Computed values

crystal; symmetry; case; functional; remark; result
orthorhombic SrCu2O3; Cmmm; fluorine dopant on an oxygen site (3-fold site), 1/18 substitution; DFT-r2SCAN; -; substitution energy -1.1 eV
Y2PdGa; P4/mmm; -; N12; doubtful: it includes the strain energy of another functional's geometry; formation enthalpy -0.7 eV/atom
orthorhombic Ti4InN2S; Amm2; -; DFT-HSE06; -; calculated E_gap 0.0 eV
monoclinic Y6AsS5; C2/m; -; HISS; -; volume per atom 21 Å³ per atom